DFT results

Q: What does ωB97X-D3(BJ) give for the reactant complex of the gas-phase protolysis Ta(CH3O)4(OH) + H2O → Ta(CH3O)3(OH)2 + CH3OH (singlet)?
A: The r_H–O (bond formed during the reaction) is 2.65 Å and the H-O Mayer bond order (bond formed by the reaction) is 0.00.